[B3LYP-D4/C-PCM] second transition state in the aqueous cleavage of the Si-N bond of SiH2(NH2)-NHSiH3 (a cluster model of hydrogen-rich nitride or polysilazane) by water, 3 further explicit waters, in pure water, associative path; at this point: H transfer: Si–N_LG distance (LG: leaving group) = 1.929 Å, imag. freq. (abs. value) = 852 1/cm
[ωB97X-D3(BJ)] transition state of the gas-phase reaction Si(CH3)3(N(CH3)2) + Si(NH2)4 → Si(CH3)3(NH2) + Si(NH2)3(N(CH3)2), singlet path, step 1 of 2; second reactant: a molecular model of an amino group; surface modeled: silicon nitride: Si–N distance for the longer bond formed in the reaction = 2.57 Å, Si-N Mayer index, longer of the reaction's new bonds = 0.17
[B3LYP-D4/C-PCM] the first transition state in the aqueous cleavage of the Si-N bond of SiF3-NHSiH3 (a cluster model of silicon nitride) by water (helped by NH4⁺), 3 further explicit waters, etchant at 1 mol/L, associative path; at this point: Si-O forms: Si–N_LG distance (LG: leaving group) = 1.675 Å, imag. freq. (abs. value) = 47 1/cm, bond-forming Si–O distance = 2.536 Å, ∠(incoming group···central atom–leaving group) = 80 deg
[B3LYP-D4/C-PCM] Si(NHSiH3)2(NH2)–NHSiH3 in an aqueous environment, bond at the dash intact, prior to any attack: Si–N_LG distance (LG: leaving group) = 1.724 Å
[ωB97X-D3(BJ)] transition state of the gas-phase reaction Zr(N(CH3)2)4 + cyclo[NHSiH2NHSiH2] → Zr(NHSiH2NHSiH2N(CH3)2)(N(CH3)2)3, singlet path, step 2 of 2; second reactant: a molecular model of a silazane ring of two Si; surface modeled: silicon nitride: distance between the Si and N atoms that become bonded in the reaction = 1.97 Å, Mayer bond order for the silicon–nitrogen bond established in the course of the reaction = 0.61
[B3LYP-D4/C-PCM] second transition state in the aqueous cleavage of the Si-N bond of Si(OH)3-NHSiH3 (a cluster model of silicon nitride) by F⁻, 3 further explicit waters, etchant at 1 mol/L, associative path; at this point: H transfer: Si–N_LG distance (LG: leaving group) = 1.908 Å, imag. freq. (abs. value) = 1026 1/cm
[B3LYP-D4/C-PCM] first transition state in the aqueous cleavage of the Si-N bond of Si(SiH3)(NH2)2-NHSiH3 (a cluster model of silicon-rich nitride) by acid hydrolysis with H3O⁺, 3 further explicit waters, etchant at 1 mol/L, associative path; at this point: Si-O forms: Si–N_LG distance (LG: leaving group) = 1.711 Å, imag. freq. (abs. value) = 59 1/cm, bond-forming Si–O distance = 2.563 Å, ∠(incoming group···central atom–leaving group) = 80 deg
[B3LYP-D4/C-PCM] fourth transition state in the aqueous cleavage of the Si-N bond of Si(NH2)2F-NHSiH3 (a cluster model of silicon nitride) by HF, 4 further explicit waters, etchant at 1 mol/L, associative path; at this point: H transfer: Si–N_LG distance (LG: leaving group) = 1.910 Å, imag. freq. (abs. value) = 681 1/cm
[B3LYP-D4/C-PCM] fifth transition state in the aqueous cleavage of the Si-N bond of Si(NH2)3-NHSiH3 (a cluster model of silicon nitride) by HF with H3O⁺, 3 further explicit waters, etchant at 1 mol/L, its parts already together, associative path; at this point: H transfer: Si–N_LG distance (LG: leaving group) = 1.952 Å, imag. freq. (abs. value) = 978 1/cm
[B3LYP-D4/C-PCM] intermediate in the aqueous cleavage of the Si-N bond of Si(OH)3-NH2 (a cluster model of silicon nitride) by acid hydrolysis with H3O⁺, 1 further explicit water, etchant at 1 mol/L, associative path; at this point: adduct: Si–N_LG distance (LG: leaving group) = 1.907 Å
[B3LYP-D4/C-PCM] Si(NHSiH3)(OH)2–NHSiH3 in an aqueous environment, bond at the dash intact, prior to any attack: Si–N_LG distance (LG: leaving group) = 1.708 Å
[B3LYP-D4/C-PCM] third transition state in the aqueous cleavage of the Si-N bond of Si(NHSiH3)2(NH2)-NHSiH3 (a cluster model of silicon nitride) by acid hydrolysis with H3O⁺, 3 further explicit waters, etchant at 1 mol/L, associative path; at this point: H transfer: Si–N_LG distance (LG: leaving group) = 1.812 Å, imag. freq. (abs. value) = 658 1/cm